First-principles data

SrN6 (Fddd) / PBEsol / lowest optical phonon at the zone centre (negative if imaginary) 57.58 cm⁻¹
LuPt2Al3 (P6/mmm) / r²SCAN / phonon-limited resistivity at 300 K 25.1 μΩ cm
YCoAl2 (Cmcm), under uniaxial strain of +0.5% in the [100] direction / r²SCAN / longest distance from Al to its first shell of neighbours 2.768 Å / mean transverse strain -0.171 %
Pd2InAl (P4/mmm) / MACE-MPA-0 (machine-learned potential) / formation energy -0.70 eV per atom
Na5Ga2 (R-3m) / HSE06 / lowest optical phonon at the zone centre (negative if imaginary) 26.03 cm⁻¹
MgSc3Ru2 (P4/mmm) / HSE06 / formation energy -0.61 eV per atom
LaRhAs (P63/mmc) / HSE06 / calculated band gap 0.00 eV
HgPb3Se3Te (R3m) / PBEsol / volume 30.5 Å³ per atom
Rb2RuClBr5 (I4mm) / PBEsol / density 4.382 g/cm³ / mean distance to the nearest neighbour 2.694 Å / lattice constant a 7.237 Å / lattice constant c 10.23 Å / mean distance from the Rb site to its 12 nearest neighbours 3.620 Å
La2Ag2SiSn (P3m1) / r²SCAN+SOC (remark: doubtful: it includes the strain energy of another functional's geometry) / formation energy -0.65 eV per atom
Ti2TaW5 (C2/m) / PBEsol / lowest optical phonon at the zone centre (negative if imaginary) 132.5 cm⁻¹
SrRhGa (P4/nmm), (001) biaxial strain, ε = +1.5% / r²SCAN / volume 24.2 Å³ per atom